DFT results

We ran r²SCAN with a full core hole on an O atom (neighbours Ga at 1.93 Å (which has 5 O), Zn at 1.94 Å (4 O), Zn at 2.13 Å (5 O), In at 2.16 Å (6 O)) in amorphous-phase InGaZnO$_4$ (defect-free, melt-quenched sample 6, broadened by 1 eV, energy scale aligned to the experimental peak of ZnO) (remark: such values missed their lab check; a learned potential made the glass) and found that its O K-edge onset energy (σ = 0.25 Mb) is 532.24 eV, its center of mass of the O K-edge XAS spectrum between 528 and 548 eV is 538.86 eV, its E$_{peak}$ (O K-edge XAS, peak 1 of 3) is 534.6 eV, its O K-edge absorption peak energy (2nd of 3 peaks) is 540.0 eV and its photon energy at the 3rd of 3 O K-edge absorption maxima is 543.4 eV.